Simulation summary

compound  symmetry  case  functional  remark  result
GaN  P63mc  wurtzite structure, in shear on (0001) along [1-100], other stresses relaxed  r2SCAN  not checked against measurements  engineering shear strain γm corresponding to the stress maximum 33.3 %
gas-phase dissociative electron attachment e⁻ + InMe2(NHtBu) → InMe(NHtBu)⁻ + CH3  -  -  ωB97M-V//ωB97X-D3(BJ)  not checked against measurements  minimum energy thermochemically required for the reaction at 0 K 1.18 eV